1. Q³ α-cristobalite SiO2(101) surface (4.9 SiOH nm⁻²), band of the bend of OH bonded to Hf and In (one mode per cell) at the reacting site after the step Hf-O-H* + InMe3 → Hf-O-InMe2* + CH4 (earlier: HfCl4 binds at O-H and loses Cl as HCl, then H2O replaces the grafted group's Cl with OH, releasing HCl (three times)), A_cell = 1.6 nm²: PBEsol (remark: such values missed their lab check in r2SCAN+rVV10; noisy force constants; the product may have lower forms) vibrational frequency in the harmonic approximation 622 cm-1